Calculated properties

bare a-InGaZnO4, C atom (in CH3; bonded to 3 H, and to Ga of the surface) of the adsorbed product of the step AlMe2* → AlMe* + Me* (earlier: AlMe3 monomer dissociates at its bond to Me), coverage 0.86 per nm² | r²SCAN+rVV10 (remark: one small patch, and a learned potential made the glass; the product may have lower forms) | C-H bond distance 1.09 Å | distance from adsorbate C to the bonded surface Ga atom 1.93 Å | perpendicular height above the outermost heavy atom of the adsorbate-free substrate 0.5 Å
gaseous aniline, C atom (bonded to H and 2 C; C-C 1.39 Å; the lower in binding energy of 2 such), isolated molecule | r²SCAN+rVV10 | C-H bond distance 1.08 Å